Ag2RhCl6 [#148], neutral Cl-site vacancy (VCl), 36-atom supercell, elemental reference states
functional: DFT-LDA
remark: doubtful: it includes the strain energy of another functional's geometry
E_f: 1.99 eV

Pt3Cu2Al10 [#12], neutral Cu-site vacancy (VCu), 45-atom supercell, elemental reference states
functional: HSE
remark: doubtful: it includes the strain energy of another functional's geometry
E_f: 1.37 eV

Ag2Sn [#139], (1 0 0)-oriented surface, 5.5 Å thick
functional: r²SCAN
calculated band gap: 0.00 eV

ordered W0.5Mo0.5Pt [#123], neutral Pt-site vacancy (VPt), simulation box of 32 atoms
functional: GGA-PBEsol
remark: doubtful: the average over energy may be far from the value at the Fermi level itself, and can even change the other way
DOS near EF (about ±0.4 eV): 0.761 states/eV per atom

TaNi3 [#194], Nb substituting for Ta (NbTa), sublattice concentration 1/6
functional: HSEsol
DOS near EF (about ±0.4 eV): 0.309 states/eV per atom

ordered Sr0.5Ca0.5O2 [#5], La substituting for Ca (LaCa), sublattice concentration 1/9
functional: HISS
calculated widest band gap in the vicinity of the Fermi level: 4.359 eV
calculated energy gap between occupied and unoccupied states: 4.359 eV
net spin magnetic moment per cell: 1 μB
maximum site-projected spin moment: 0.581 μB

InFeF3 [Pm-3m], Pb substituting for In, 1 in 8
functional: r²SCAN-L
near-EF spin polarization: -99.79 %
net spin magnetic moment per cell: 31 μB
maximum site-projected spin moment: 3.588 μB

ordered Sc2AgZn0.5Cd0.5 [#12]
functional: r²SCAN
calculated band gap: 0.00 eV

Cr3Si-type Nb3Pt, vanadium substituting for Pt, sublattice concentration 1/8
functional: r²SCAN+rVV10
DOS near EF (about ±0.4 eV): 0.931 states/eV per atom

Ga3AlN3As [#8]
functional: HSE
DOS near EF (about ±0.4 eV): 0.038 states/eV per atom

Ni6In2N [Fm-3m], Sn substituting for In, 1 in 8
functional: SOGGA
energy of substitution: -0.21 eV

ordered Ta0.625Nb0.375C [#123], Pb substituting for Ta (PbTa) (site 2 of 2), sublattice concentration 1/10
functional: r²SCAN
unit-cell parameter a: 6.378 Å
cell length c: 4.509 Å
⟨d⟩ from the doped site to its 6 NNs: 2.340 Å
relative change in volume per atom: 2.706 %

B2 CoAl [#221], As substituting for Al (AsAl), 6.25% As-doped
functional: TASK
DOS near EF (about ±0.4 eV): 0.385 states/eV per atom
near-EF spin polarization: 48.25 %
net spin magnetic moment per cell: 4.648 μB
maximum site-projected spin moment: 0.413 μB

MoRu2Ni [Imm2], (100) surface, 8.1 Å film
functional: vdW-DF2
DOS near EF (about ±0.2 eV): 1.238 states/eV per atom

Rb2LiSb [#63]
functional: PET-MAD-S 1.6+D3(BJ) (machine-learned potential)
E_form: -0.59 eV per atom

Pt4GaSn [#123], (1 0 1)-oriented surface, 13.7 Å thick
functional: GGA-PBEsol
work function: 4.55 eV